Computed values

DFT (r2SCAN) predicts that ZrNiAl3 (P21/m) has a real relative permittivity (n² − k²) at 633 nm of 3.5 and an optical dielectric constant (imaginary part, 633 nm) of 22.